First-principles data

Formula & Space group & System & Functional & HSE06 adsorption energy of CO [eV] \\
\hline
YBiTe₃ & R3m & (11-20)-oriented surface & the study of adsorption in HSE06 (starting from r2SCAN+rVV10's structures) & -0.54 \\
Na₂NiP₂ & Cmcm & (110)-oriented surface & the study of adsorption in HSE06 (starting from r2SCAN's structures) & -0.19 \\
MoGe₂ (molybdenum digermanide) & P6₂22 & (0001)-oriented surface & the study of adsorption in HSE06 (starting from r2SCAN's structures) & -2.04 \\
monoclinic zinc molybdate & - & (010)-oriented surface & the study of adsorption in HSE06 (starting from r2SCAN's structures) & -0.19 \\